Compound  System  Method  Remark  lg(r_f / s⁻¹) per site, reverse reaction excluded, T = 250 °C
amorphous HfO2 with 6.7 OH per nm²  reaction Hf(NO3)4 → Hf(NO3)3* + NO3* at a full inhibitor layer of acetic acid (bound by AcOH + OH* → C2H3O2* + H2O; 6.7 per nm²), 1.19 nm² cell, gas at 10 Pa  transition-state theory on ωB97M-V//r²SCAN+rVV10  not checked against measurements; a higher saddle may lie on the way; a surface atom is drawn up, over an unknown barrier; no saddle was found; one patch of a glass that a learned potential made; the products lie above the transition state; with estimated vibrations  -8.6